Computed values

Calculations on RbLi2I2Br [Pnma] with r²SCAN+rVV10 yield a shear modulus of 5 GPa and a Young's modulus of 14 GPa. With r²SCAN, we obtain for TiV5C6 [C2/m, No. 12] a net magnetic moment of 0.00 μB/atom. With r²SCAN+U, we obtain for CoMnIn2O6 [R3, No. 146] a calculated least direct gap of 1.86 eV. Calculations on Cs2CdSiO4 [C222_1, No. 20] with r²SCAN+rVV10 yield a density of 5.51 g/cm³, an energy above competing phases of -8 meV/atom and a cohesive energy of 4.64 eV/atom. Calculations on Co2OsSi4 [I4_1/a, No. 88] with r²SCAN yield a volume of 12.9 Å³/atom. With r²SCAN, we obtain for a (001) slab of KCo4Te4 [Amm2, No. 38] a surface energy of 0.15 J/m2. Calculations on GaSiP [P3m1, No. 156] (temperature: 300) with Boltzmann equation in PET-MAD, on a structure that the potential relaxed and DFT didn't yield a mean lattice thermal conductivity at 300 K by the Boltzmann equation in a learned potential of 49.60 W/(m K), a lattice thermal conductivity in its best direction at 300 K by the Boltzmann equation in a learned potential of 52.59 W/(m K), a lattice thermal conductivity in its worst direction at 300 K by the Boltzmann equation in a learned potential of 43.61 W/(m K), a ratio of the best direction's lattice thermal conductivity to the worst's at 300 K by the Boltzmann equation in a learned potential of 1.21, a mean lattice thermal conductivity with one isotope of each element at 300 K by the Boltzmann equation in a learned potential of 51.58 W/(m K) and a mean width of the phonons, as a share of their frequency, at 300 K by the Boltzmann equation in a learned potential of 0.60 %. With r²SCAN+U, we obtain for GdTiMoO6 [Pmc2_1, No. 26] (remark: the magnetic order is undecided) a largest atomic moment of 6.87 μB, a magnetisation of 0.00 T and a lead of parallel spins over the best other order of -6 meV per magnetic atom. Calculations on MgAl3GeN5 [Pmn2_1, No. 31] with r²SCAN yield a formation energy of -1.26 eV/atom. Calculations on Zn(NH2)F [I4mm, No. 107] with a symmetry test for piezoelectricity yield a largest coupling of a longitudinal thickness vibration of 0.0 %, a largest longitudinal piezoelectric strain coefficient of 0.0 pC/N, a size of the longitudinal piezoelectric coefficient d along c of 0.0 pC/N, a largest longitudinal piezoelectric stress coefficient of 0.00 C/m², a largest transverse coefficient e31,f of a clamped film of 0.00 C/m² and a largest longitudinal piezoelectric voltage coefficient of 0.0 mV m/N. With G₀W₀@r²SCAN, with spin-orbit coupling where it matters, at 300 K, we obtain for TlYTe4 [I4/mcm] (start: r²SCAN, carriers: electrons) a density-of-states mass of the electrons by G0W0 of 1.59 mₑ. With r²SCAN+rVV10, we obtain for Er2HfS5 [C2/m] a bulk modulus of 48 GPa. Calculations on Zr2O [P-31m, No. 162] with r²SCAN yield a net magnetic moment of 0.00 μB/atom. With r²SCAN, we obtain for a (40-1) slab of HfZrCu [C2/m, No. 12] a surface energy of 1.99 J/m2. With r²SCAN, we obtain for Ca3LaSi8 [P-3m1, No. 164] a bulk modulus of 71 GPa. Calculations on ZrSiO [P4/nmm, No. 129] with GGA-PBEsol yield a volume of 13.0 Å³/atom.